{"compound": "ordered Ta₀.₈Nb₀.₂C", "space_group": "R3̄m", "method": "PBEsol", "theoretical density [g/cc]": 13.27, "mean nearest-neighbour (NN) spacing [angstrom]": 2.219, "length of lattice vector a [angstrom]": 3.143, "unit cell dimension c [angstrom]": 38.48, "average of the 6 shortest interatomic distances from the Nb site [angstrom]": 2.230}
{"compound": "Mo1 S2 Se2 Ti1", "system": "2D form", "method": "PBE", "remark": "doubtful", "work function [eV]": 5.42}
{"compound": "Ge3 Ni3 Ta1 Ti2", "space_group": "Amm2", "system": "in the unit cell of Ti₂TaPd₃Ge₃", "method": "PBE", "electronic DOS in a window of about ±0.2 eV centered on the Fermi energy [states/eV per atom]": 0.640}
{"compound": "Cr1 Na6 O5", "space_group": "Cmcm", "method": "PBE+U", "cell volume per atom [Å3/atom]": 12.8}